Simulation summary

At the the study of adsorption in HSE06+D4 (starting from r²SCAN's structures) level, the (0001) surface of ZnAl4 (space group R-3m) shows an adsorption energy of O by HSE06+D4 of -1.86 eV.